Calculated properties

Task: estimate the r²SCAN shifted to the HSE06 gap result for Cs2GaH5 [I4mm].
Answer: no(589 nm) 1.82 and RI at 589 nm (along c) 1.72

Task: estimate the r²SCAN shifted to the HSE06 gap result for K3Li2PtF9 [P-3m1].
Answer: no(589 nm) 1.53 and RI at 589 nm (along c) 1.55

Task: estimate the r²SCAN shifted to the HSE06 gap result for MgZn2TeO6 [C2/c].
Answer: refractive index at 589 nm at 17° to the c axis 1.81, real part of the refractive index for E ∥ b at 589 nm 1.84 and refractive index n at 37° from [100] (λ = 589 nm) 1.87

Task: estimate the r²SCAN shifted to the HSE06 gap with spin–orbit coupling result for zavaritskite (bismuthyl fluoride).
Answer: no(589 nm) 2.31 and RI at 589 nm (along c) 2.18
Measurements on it find a refractive index of 2.213 (zavaritskite, at 589 nm, in the basal plane) and a refractive index of 2.213 (zavaritskite, at 589 nm).